First-principles data

1. CuGaSiTe4 (space group I-4, no. 82), on the lattice of CuInSiTe4: DFT (r2SCAN) incompressibility 25 GPa
2. LaPt3Ge (space group P4mm, no. 99): DFT (r2SCAN) incompressibility 139 GPa
3. FeNi4Cu2 (space group C2/m): DFT (r2SCAN) incompressibility 194 GPa
4. ordered Al0.875Ga0.125P0.25As0.75 (space group Pmm2, no. 25): GFN1-xTB (tight binding) incompressibility 66 GPa